Computed values

The Zn_Ga defect (site 1 of 3) in AlGa3P2Sb2 (space group R3m) (1 out of 12) was studied in DFT-r2SCAN, where its length of lattice vector a equals 4.077 Å, its lattice parameter c equals 40.68 Å, its average bond length at the dopant site (4 nearest neighbors) equals 2.487 Å and its ΔV_atom/V_atom equals -0.686 %. Within DFT-PBEsol, the Ga_Mn defect in AlLa3MnS7 (space group P63) (1 out of 4) (remark: not the ground state) is found to have a length of lattice vector a of 10.14 Å, a lattice parameter c of 5.912 Å, an average bond length at the dopant site (6 nearest neighbors) of 2.494 Å and a ΔV_atom/V_atom of -0.374 %. Within DFT-r2SCAN, a vanadium-for-niobium substitution in NbSi (space group P213) (1 out of 16) is found to have a length of lattice vector a of 5.025 Å, an average bond length at the dopant site (13 nearest neighbors) of 2.829 Å and a ΔV_atom/V_atom of -1.115 %. BrH4Sb (space group P4/nmm) was studied in HSE06+D3, where its length of lattice vector a equals 6.268 Å, its lattice parameter c equals 4.679 Å, its crystallographic density Dx equals 3.716 g cm⁻³, its nearest-neighbor distance averaged over all atoms equals 1.841 Å and its average nearest-neighbor distance around Br (CN = 4) equals 2.649 Å.